Calculated properties

Ni2Ge in P63/mmc, Ga substituting for Ni (11-fold site), 1 in 24
functional: PBEsol
substitutional energy: 1.42 eV